Calculated properties

Calculations on Rb4MoSe2S2 (space group Cmm2) with GGA-PBE (remark: doubtful) yield an average electron effective mass of 1.02 m₀. Calculations on La2OSSe (space group Pmn21, #31) with GGA-PBEsol yield an average electron effective mass of 0.64 m₀. Calculations on CaO6Pb2W (space group I4/m, #87) with GGA-PBEsol (remark: doubtful) yield an average electron effective mass of 0.81 m₀. With GGA-PBEsol, we obtain for Br3CsI3RbSn (space group C2, #5) (remark: doubtful: the gap is so narrow that the bands may be inverted) an average electron effective mass of 0.22 m₀. Calculations on a 2D form of Janus SSeSn (2-layer slab) with PBEsol+D3(BJ) yield an average electron effective mass of 0.32 m₀. Calculations on Rb2CdCl4 (space group I4/mmm) with PBE+D3(BJ) yield an average electron effective mass of 0.49 m₀. Calculations on a 2D form of MoS2Se2W (space group Cm, #8) (layer number N = 1) with DFT-LDA yield an average electron effective mass of 0.43 m₀. With GGA-PBE, we obtain for GeO12Si4Sn (space group C2, #5) an average electron effective mass of 0.66 m₀.